Computed values

Zr2V3Al (R-3m) by vdW-DF-cx → density of states within about 0.4 eV of the Fermi level 1.508 states/eV per atom, shear modulus (Hill average) 44.04 GPa, Young's modulus (Hill average) 119.7 GPa, elastic constant C11 190.0 GPa, elastic constant C12 128.3 GPa, elastic constant C13 98.67 GPa
H₂INa₃, (100) thin film, slab thickness of about 9 Å, surface indexed in the ordered cell by DFT (r2SCAN) → ionization potential 5.01 eV
NaRhSe2 (R-3m), (11-20) surface, 9.4 Å film by TM (remark: doubtful: it includes the strain energy of another functional's geometry) → surface energy 1.01 J/m²
Mg₂O₃Zn(001) (P4/nmm, #129), 12.7 Å slab by hybrid DFT (HSE06) → calculated smallest direct gap 4.237 eV
BaGa₆Ni₄ (P-6m2, #187), neutral Hᵢ center, 33 atoms per supercell by hybrid DFT (HSE06) → density of states within about 0.4 eV of the Fermi level 0.290 states/eV per atom
Ge₂Ru₂Sr (Fddd, #70) by DFT (r2SCAN) → volume 20.5 Å³ per atom
As₃Ga₅In₂P₄ (Cm, #8) by DFT (r2SCAN) → lattice constant a 17.50 Å, lattice constant b 4.003 Å, lattice constant c 9.806 Å
In₃Se₄ (R-3m, #166), S_Se center (3-fold site), site fraction 1/16 by HSE06+D3(BJ) → density of states within about 0.4 eV of the Fermi level 0.144 states/eV per atom
Sc₇Y₃, (100) thin film, around 8 Å thick, {110} surface in the parent cubic setting, substitutional Hf on the outermost Sc sites by DFT (r2SCAN) → work function 3.13 eV
Br₂Cl₂MgRb₂(100) (I4/mmm, #139), 5.0 Å slab by DFT (r2SCAN) → electron affinity 1.37 eV
O₈Rb (P4/mmm, #123) by HSE06+D3(BJ) → density of states within about 0.4 eV of the Fermi level 0.296 states/eV per atom
As₄B₅Ga₃N₄ (Cm, #8), neutral As_Ga center (next to 1 N), 32 atoms per supercell by DFT (r2SCAN) (remark: doubtful: the result may have an error that comes from the set-up or the analysis) → mean outward shift of the defect site's first shell of neighbours -0.201 Å
CN₅O₂Rb (P1, #1), Ba_Rb center, site fraction 1/4 by hybrid DFT (HSE06) → calculated widest gap near the Fermi level 2.652 eV, calculated gap between filled and empty levels 0.510 eV, net spin moment of the cell 1 μB, largest spin moment on one atom 0.314 μB
Ta2W2MoS10, neutral Ta-on-W antisite (site 1 of 2) in a sheet, 30-atom cell by optPBE-vdW → work function 5.94 eV
CsAsH (C2/m), neutral As vacancy, 54-atom cell by hybrid DFT (HSE06) → calculated widest gap near the Fermi level 1.410 eV, calculated gap between filled and empty levels 0.000 eV
Rh₂SiTi(100) (I4/mmm, #139), 3.9 Å slab by HSE12s+SOC → work function 4.04 eV
AuRuZn₂ (P4/mmm, #123), neutral Ru_Au center, 32 atoms per supercell by optB88-vdW → density of states within about 0.4 eV of the Fermi level 0.628 states/eV per atom
Al₃O₆Y, (100) thin film, film thickness ~10 Å, plane indexed on the ordered lattice, Lu replacing the outermost Al atoms by DFT (r2SCAN) → ionization potential 2.06 eV
CsNaHgTe2 (I-4m2), neutral Na-on-Hg antisite, 45-atom cell, from the pure elements by hybrid DFT (HSE06) (remark: doubtful: it includes the strain energy of another functional's geometry) → formation energy -0.09 eV
Mg₄Rh₅Sc(110) (P4/mmm, #123), 4.4 Å slab by DFT (LDA) (remark: doubtful: it includes the strain energy of another functional's geometry) → surface energy 1.89 J/m²
Al₆Ru (Cmcm, #63), Cr_Ru center, site fraction 1/4 by DFT (PBEsol) (remark: doubtful) → substitution energy 1.42 eV
Cu₈Pd, (100) thin film, t_film ≈ 12 Å, surface ∥ parent {110}_cubic by WC (remark: doubtful) → density of states within about 0.2 eV of the Fermi level 0.333 states/eV per atom
Bi₂GeSe₄ (R-3m, #166), two-dimensional (2D) nanosheet, 1-layer-thick film by r2SCAN+rVV10 → calculated smallest direct gap 1.304 eV
Pd₅V(010) (Cmmm, #65), 5.7 Å slab by DFT (PBEsol) → surface energy 1.69 J/m²